First-principles data

Q: What does r2SCAN+rVV10 give for an unsupported (100) nanosheet comprising 6 cationic layers of orthorhombic Pca21-HfO2 (1×2 surface cell, polar axis c, bare, 2 Dy on the Hf sublattice and 1 O vacancy per 51 Å² cell, defects in the middle layers) (remark: not checked against measurements; the doped film is only metastable; includes a rearrangement of a face)?
A: The ΔE_sol per Dy, C-type Dy2O3 → m-HfO2 is 0.716 eV per Dy and the size of the change in the vacuum-level discontinuity caused by doping is 0.42 eV.